Simulation summary

thermal ALD, Cu(hfac)2 → HCHO, Cu on Cu(111), doses: 10 Pa for 2 s then 100 Pa for 10 s, with 5 s purges, hfac: hexafluoroacetylacetonate | a mean-field microkinetic model on r2SCAN+rVV10//rev-vdW-DF2 (worse than guessing on published processes) (remark: this model missed its lab check; the precursor already loosens a ligand as it lands; the model has no sink for the precursor's carbon, so any that stays limits growth; no growth of Cu; that may be false, as this functional puts deposition too far uphill) | net growth per cycle (GPC) of Cu at 100 °C: 0.00 atoms/nm²